Calculations on a Mn–F defect pair ($\mathrm{Mn_{Ga}}$–$\mathrm{F_{i}}$) in gallium(III) nitride (GaN) (charge 0, spin 3/2, about Cs symmetry, nucleus: Ga with 4 N at 1.93 to 1.94 Å, 3.26 Å from the atom with the most spin, mean of 2 alike) with HSE06 (remark: the isotropic part lacks core polarization) yield an A$_{iso}$(⁶⁹Ga) of 25.5 MHz and a ⁶⁹Ga anisotropic hyperfine parameter b (A∥ = a + 2b) of 1.55 MHz.

With r2SCAN on HSE06 geometries, we obtain for Al on Ga's site next to Ti on Ga's site in β-Ga2O3 (C2/m) (charge 0, spin 1/2, on the Ga site with 6 O at a mean 2.00 Å and the Ga site with 6 O at a mean 2.00 Å, about C1 symmetry, nucleus: Ga with 4 O at 1.83 to 1.87 Å, 3.29 Å from the atom with the most spin) (remark: rough, as it's sensitive to the k-mesh; the isotropic part lacks core polarization; in a test radical the isotropic part was over 25% off the all-electron value) an A$_{iso}$(⁶⁹Ga) of 55.8 MHz and a ⁶⁹Ga anisotropic hyperfine parameter b (A∥ = a + 2b) of 1.53 MHz.